Compound & System & Theory & Remark & Result \\
\hline
SiO$_{2}$(101) (α-cristobalite, single SiOH: 4.9 nm⁻²) & O atom (in C9H24HfN3O3; bonded to 2 O) of the adsorbed product of the step O-Hf(NEtMe)3* + O3 → O-Hf(NEtMe)2(NMeCHMe-OOOH)* (earlier: Hf(NEtMe)4 binds at O-H and loses NEtMe as HNEtMe), adsorbed at an areal density of 0.61/nm² & r2SCAN ΔSCF on r2SCAN+rVV10 geometries & its lab check passed, but had no case like this; the product may have lower forms; less sure, as electrons probably drifted into a level that the hole pulls down & binding energy E$_{b}$ of the oxygen 1s level with respect to the vacuum level of the surface without adsorbates (calibrated to one measured line) 539.97 eV; O 1s binding energy shift relative to the substrate peak 1.99 eV; final-state term of ΔE$_{B}$(O 1s) relative to the substrate peak -1.19 eV \\
hydroxylated ($\bar{1}$11) surface of monoclinic HfO$_{2}$ with 2.3 terminal and 2.3 bridging OH groups per nm² & O atom (bonded to C and Si) of intact adsorbed SiPh(OMe)3, adsorbed at an areal density of 0.76/nm² & r2SCAN ΔSCF on r2SCAN+rVV10 geometries & its lab check passed, but had no case like this & binding energy E$_{b}$ of the oxygen 1s level with respect to the vacuum level of the surface without adsorbates (calibrated to one measured line) 536.49 eV; O 1s binding energy shift relative to the substrate peak 1.29 eV; ΔBE_initial(O 1s) vs. substrate peak -0.20 eV; final-state term of ΔE$_{B}$(O 1s) relative to the substrate peak 1.49 eV \\
bare, unpassivated (0001) surface of the α polymorph of Al$_{2}$O$_{3}$ & surface O atom (bonded to H and 3 Al; 0.1 Å below the adsorbate-free surface's top heavy atom) beside reacted HF (split into F (on Al) and H (on O)), adsorbed at an areal density of 0.73/nm² & PBEsol ΔSCF on r2SCAN+rVV10 geometries & its lab check passed, but had no case like this; other products may be lower & binding energy E$_{b}$ of the oxygen 1s level with respect to the vacuum level of the surface without adsorbates (calibrated to one measured line) 538.00 eV; O 1s binding energy shift relative to the substrate peak 2.53 eV \\
non-crystalline InGaZnO$_{4}$ carrying 6.9 OH per nm² of surface & O atom (in CH4GaO; bonded to H and Ga, and to Ga of the surface) of the adsorbed product of the step O-GaMe2* + H2O → O-GaMe(OH)* + CH4 (earlier: GaMe3 binds at O-H and loses Me as CH4), adsorbed at an areal density of 0.86/nm² & r2SCAN ΔSCF on r2SCAN+rVV10 geometries & its lab check passed, but had no case like this; one small patch, and a learned potential made the glass; the surface is metastable, as it has a lower form; the product may have lower forms & binding energy E$_{b}$ of the oxygen 1s level with respect to the vacuum level of the surface without adsorbates (calibrated to one measured line) 537.67 eV; O 1s binding energy shift relative to the substrate peak 3.13 eV; ΔBE_initial(O 1s) vs. substrate peak 1.50 eV; final-state term of ΔE$_{B}$(O 1s) relative to the substrate peak 1.63 eV \\